Simulation summary

[HSE06+D3(BJ)-ATM] Ga₂ScInO₆ (R3) (remark: doubtful: it includes the strain energy of another functional's geometry): E_mix (ref. InGa₃O₆ and InSc₃O₆, both R3) = 8.607 meV/atom
[HSE06+D3(BJ)-ATM] GaSc₂InO₆ (R3) (remark: doubtful: it includes the strain energy of another functional's geometry): E_mix (ref. InGa₃O₆ and InSc₃O₆, both R3) = 19.67 meV/atom